First-principles data

Crystal & Space group & Case & Theory & Result \\
\hline
γ′-Ni3Al & Pm-3m & (111) surface, 4.1 Å film & optB88-vdW & average DOS within approximately ±0.2 eV of the Fermi level 1.205 states/eV per atom; DOS spin polarization near E_F -55.88 %; maximum site-projected spin moment 0.326 Bohr magnetons \\
KNiPS4 & P42/mnm & neutral K vacancy, 28-atom cell, from the pure elements & PET-OMat-S (machine-learned potential) & formation enthalpy 2.71 eV \\